| Formula | Functional | Remark | Result |
|---|---|---|---|
| single Cl atom on free-standing graphene with a divacancy whose 4 edge carbons are substituted by O | r²SCAN+rVV10 | r2SCAN+rVV10 missed the one such barrier measured; bonds of the sheet break open | transition-state energy E_TS for penetration (isolated-atom reference) 0.98 eV; through-sheet TS energy relative to ½ Cl₂ 2.27 eV; energy at the transition state for passing through, with respect to adsorption on the pristine sheet 1.87 eV |
| Cd adatom on a free-standing 1T-SnS₂ monolayer containing a single top-layer S vacancy | RPBE on r²SCAN+rVV10 geometries | the same calculation in r2SCAN+rVV10 missed its lab check; may not be converged | relative energy of the permeation transition state (reference: isolated atom) 1.07 eV; E_TS for penetration vs. adatom on the pristine sheet 0.45 eV |
| isolated Sn atom on free-standing monolayer 1H-MoS₂ with one Re-for-Mo substitution | rev-vdW-DF2 on r²SCAN+rVV10 geometries | the same calculation in r2SCAN+rVV10 missed its lab check | relative energy of the permeation transition state (reference: isolated atom) 3.93 eV; E_TS for penetration vs. adatom on the pristine sheet 5.14 eV |
| one B atom on free-standing monolayer h-BN with a four-atom hole (one B and its three neighbours) | RPBE-D3(0) on r²SCAN+rVV10 geometries | r2SCAN+rVV10 missed the one such barrier measured; bonds of the sheet break open; changing places with one of the sheet's atoms may be far easier; partly strain, at r2SCAN+rVV10's lattice constant | transition-state energy E_TS for penetration (isolated-atom reference) -2.95 eV; energy at the transition state for passing through, with respect to adsorption on the pristine sheet -2.38 eV |
| one Ca atom on free-standing monolayer 1H-MoS2 with three empty S columns about one ring | r²SCAN+rVV10 | this method missed its lab check | relative energy of the permeation transition state (reference: isolated atom) -1.88 eV; energy at the through-sheet saddle point with respect to bulk calcium 0.36 eV; E_TS for penetration vs. adatom on the pristine sheet -0.11 eV |